First-principles data

GGA-PBEsol gives Hg<sub>Eu</sub>[0] in cubic EuHg in Pm-3m (32-atom cell) a spin polarisation near the Fermi level of 79.40 %, a net spin moment of the cell of 105.6 μB and a largest spin moment on one atom of 6.861 μB.
r²SCAN predicts that Ga substituting for Al (next to 6 Al, 3 Co, 4 Ir and 1 Pt) in Ir2Co2PtAl5 in P-1 (1 in 15) has a density of states within about 0.4 eV of the Fermi level of 0.346 states/eV per atom.
r2SCAN+SOC gives Mo<sub>V</sub>[0] (next to 8 Mo and 6 V) in tetragonal V<sub>3</sub>Mo<sub>2</sub>Pd in P4/mmm (24-atom cell, from the pure elements) a defect formation energy of 0.31 eV.
PBEsol+DMFT predicts that FeCo6Ga5 in Cmmm has a largest lasting moment of a d shell in the paramagnet of 2.556 μB and a largest instantaneous moment of a d shell of 2.760 μB.
GGA-PBEsol gives a thin film exposing the (11-20) face of HfAgZn (about 9 Å thick, with Au for the outermost Ag) a mean distance to the nearest neighbour of 2.709 Å, a height between the outermost atoms of 7.109 Å and a distance from a replaced site to the nearest atom of the rest of the film of 2.714 Å.
GGA-PBEsol gives a rhombohedral NiCuAl<sub>3</sub>(11-20) slab in R3m (4.2 Å film) (remark: doubtful) a density of states within about 0.2 eV of the Fermi level of 0.747 states/eV per atom.
HSE gives a trigonal YHf<sub>2</sub>N<sub>3</sub>(11-20) slab in P-3m1 (4.9 Å film) (remark: doubtful: it includes the strain energy of another functional's geometry) a surface energy of 2.86 J/m2.
DFT-LDA gives manganese-site vanadium in orthorhombic MnFeCo<sub>3</sub>Ni<sub>3</sub> in Pmmm (1 in 4) (remark: doubtful) a density of states within about 0.4 eV of the Fermi level of 1.225 states/eV per atom, a spin polarisation near the Fermi level of -17.70 %, a net spin moment of the cell of 40.69 μB and a largest spin moment on one atom of 2.840 μB.
HSE gives a monoclinic CaTi<sub>2</sub>WO<sub>8</sub>(110) slab in C2/m (14.1 Å film) an ionization energy of 8.83 eV.
When undoped Ag2MnSnS4 (monoclinic) is measured, the band gap is 2.0 eV. revPBE0 gives Ge substituting for Sn in Ag2MnSnS4 in I-4 (1 in 4) a calculated widest gap near the Fermi level of 2.749 eV, a calculated gap between filled and empty levels of 2.749 eV, a net spin moment of the cell of 0.000 μB and a largest spin moment on one atom of 4.496 μB.
HSE gives famatinite Cu<sub>3</sub>SbS<sub>4</sub> a density of states within about 0.4 eV of the Fermi level of 0.009 states/eV per atom.
r²SCAN predicts that Bi substituting for Al in NiAs-type AlAs (4.17% Bi) has a lattice constant a of 3.777 Å, a lattice constant c of 5.994 Å, a mean distance from the doped site to its 6 nearest neighbours of 2.826 Å and a change in volume per atom of 2.456 %.
GGA-PBEsol gives a thin film exposing the (100) face of CaIr<sub>2</sub>GaSi (about 8 Å thick (on the ordered crystal's own axes), with Eu for the outermost Ca) a density of states within about 0.2 eV of the Fermi level of 0.865 states/eV per atom, a spin polarisation near the Fermi level of 49.84 % and a largest spin moment on one atom of 6.750 μB.
HSE12 predicts that trigonal Ce<sub>2</sub>GeBr<sub>2</sub> in P-3m1 has a net moment of 0.40 μB/atom.
r2SCAN+rVV10 gives a two-dimensional (2D) nanosheet of monoclinic PtS<sub>2</sub>Cl<sub>2</sub> in C2/m (1 layer) an electron affinity of 6.18 eV.
GGA-PBEsol gives Pt substituting for Co (site 3 of 4) in Ta2Nb2RuCo7 in C2/m (1 in 21) a substitution energy of -0.35 eV.
HSE06+D3 gives a sheet of AsP5 in Cm (3 layers) a calculated band gap of 1.06 eV.
PET-OMat-S (machine-learned potential) predicts that a neutral Ti vacancy in Ti2WNi in Fm-3m (32-atom cell, from the pure elements) has a defect formation energy of 3.58 eV.
GGA-PBEsol predicts that HfSc5Au8 in Cmmm has a volume of 18.8 Å³/atom.
GGA-PBEsol predicts that Ru<sub>V</sub> (site 3 of 4) in triclinic SrV<sub>4</sub>O<sub>10</sub> in P-1 (1 in 8) has a net spin moment of the cell of 5 μB and a largest spin moment on one atom of 0.915 μB.
GGA-PBEsol predicts that V<sub>Ga</sub>[0] in cubic Sr<sub>3</sub>GaO in Pm-3m (40-atom cell, from the pure elements) (remark: doubtful) has a defect formation energy of 1.22 eV.
r²SCAN gives the (100) surface of BaPd2P4 in I4/mmm (13.6 Å film) a work function of 4.23 eV.
GGA-PBEsol predicts that a thin film exposing the (10-10) face of La<sub>3</sub>In<sub>2</sub>Ge (about 9 Å thick (on the ordered crystal's own axes)) has a lattice constant a of 5.377 Å, a lattice constant b of 6.670 Å, a mean distance to the nearest neighbour of 3.108 Å and a height between the outermost atoms of 7.614 Å.
GGA-PBEsol gives the (101) surface of Hf5Ru4Co in P4/mmm (12.5 Å film) a surface energy of 2.89 J/m2.
DFT-LDA predicts that a thin film exposing the (001) face of TiTaSn (about 7 Å thick, with Pb for the outermost Sn) has a work function of 4.02 eV.
DFT-LDA predicts that Mg<sub>Ga</sub> (site 2 of 3) in orthorhombic Ga<sub>2</sub>AlSb<sub>3</sub> in Pmm2 (6.25% Mg) has a calculated widest gap near the Fermi level of 0.209 eV and a calculated gap between filled and empty levels of 0.000 eV.
r²SCAN predicts that Ti<sub>Ba</sub> in cubic BaSi<sub>2</sub> in P4<sub>3</sub>32 (1 in 8) (remark: doubtful: it includes the strain energy of another functional's geometry) has a substitution energy of 2.62 eV.
r²SCAN predicts that V<sub>P</sub>[0] in tetragonal BaGeP<sub>2</sub> in I-42d (32-atom cell) has a mean outward shift of the defect site's first shell of neighbours of -0.129 Å and a largest shift of a host atom of 0.306 Å.
HSE gives orthorhombic ordered KNa<sub>1.5</sub>Li<sub>0.5</sub>NiO<sub>2</sub> in C222 (remark: doubtful) a calculated band gap of 2.92 eV.
rVV10 gives Sb<sub>S</sub> (site 4 of 8) in trigonal WMo<sub>2</sub>VS<sub>8</sub> in P3m1 (1 in 24) a density of states within about 0.4 eV of the Fermi level of 0.231 states/eV per atom, a spin polarisation near the Fermi level of 2.73 %, a net spin moment of the cell of 1.554 μB and a largest spin moment on one atom of 0.403 μB.
GGA-PBEsol gives a neutral Ga interstitial in Zr4PtGa3 in Pmm2 (32-atom cell) a density of states within about 0.4 eV of the Fermi level of 0.684 states/eV per atom.
r²SCAN gives a hexagonal Y<sub>3</sub>Ir<sub>2</sub>AgIn<sub>3</sub>(10-10) slab in P-62m (13.1 Å film) a surface energy of 1.32 J/m2.